{"compound": "Ti(NMe2)4 adsorbed on 4H-SiC(0001), with one OH on each top Si atom", "system": "molecular adsorption, coverage 1.02 nm⁻²", "method": "HSE06-D3//r²SCAN+rVV10", "remark": "not checked against measurements; an idealized termination", "E_slab+ads − E_slab − E_ads,free [eV]": -0.75}